First-principles data

Within LAK, Mg₂Si₂Y (P4/mmm) is found to have a density of states N(E) averaged over approximately EF ± 0.4 eV of 0.295 states/eV per atom.
Within HSE06, Al substituting for Ni in HfNbNiGe2 (C2/m) (1 in 6) is found to have a density of states N(E) averaged over approximately EF ± 0.4 eV of 0.317 states/eV per atom.
Within HSE06, a neutral Zn vacancy in NiCu6Zn (P4/mmm) (32-atom cell) is found to have a density of states N(E) averaged over approximately EF ± 0.4 eV of 0.262 states/eV per atom.
Re substituting for Mn in Ti2MnIr2CoAl2 (P-4m2) (1 in 4) was studied in PBEsol, where its density of states N(E) averaged over approximately EF ± 0.4 eV equals 0.485 states/eV per atom, its electron spin polarization in an energy window around EF equals 17.11 %, its cell spin magnetic moment equals 0.295 Bohr magnetons and its highest spin moment of any atom equals 0.280 Bohr magnetons.
The point defect Sb_{Hf} in 1T-hafnium(IV) telluride (1 in 9) was studied in rev-vdW-DF2 (remark: doubtful), where its density of states N(E) averaged over approximately EF ± 0.4 eV equals 0.278 states/eV per atom.
The point defect Ag_{Mg} (12-fold site) in Mg₂Rh (P-62m) (1 in 18) was studied in PBEsol, where its density of states N(E) averaged over approximately EF ± 0.4 eV equals 0.385 states/eV per atom.
Within rev-vdW-DF2, the point defect Zn_{Co} in CoIr₂Ni (I4/mmm) (20% Zn) is found to have a density of states N(E) averaged over approximately EF ± 0.4 eV of 1.469 states/eV per atom, an electron spin polarization in an energy window around EF of -3.83 % and a highest spin moment of any atom of 0.202 Bohr magnetons.
Within r2SCAN, the point defect In_{Ag} in Ag₂Ba₃Pd₇ (C2/m) (1 in 6) is found to have a density of states N(E) averaged over approximately EF ± 0.4 eV of 0.287 states/eV per atom.
Sn substituting for S in 2H-TaS2 (P63/mmc) (2.78% Sn) was studied in HSE06+D3(BJ) (remark: doubtful: the cell isn't fully relaxed), where its density of states N(E) averaged over approximately EF ± 0.4 eV equals 0.361 states/eV per atom.
Co₂Fe₃Ni₇ (C2) was studied in HSEsol, where its density of states N(E) averaged over approximately EF ± 0.4 eV equals 0.203 states/eV per atom, its electron spin polarization in an energy window around EF equals 6.75 % and its highest spin moment of any atom equals 3.366 Bohr magnetons.
Cu₄Ge₂S₂Se₃Te (P1) was studied in r2SCAN, where its density of states N(E) averaged over approximately EF ± 0.4 eV equals 0.257 states/eV per atom and its ΔH_mix relative to Cu₂GeSSe₂ (Imm2) and Cu₂GeSTe₂ (Imm2) equals 8.965 meV/atom.
Within PBEsol, the point defect Al_{Ge} (next to 2 Ge, 4 Mo and 5 Ti) in Ge₅Mo₂Ti₄ (C2/c) (1 in 20) is found to have a density of states N(E) averaged over approximately EF ± 0.4 eV of 0.605 states/eV per atom.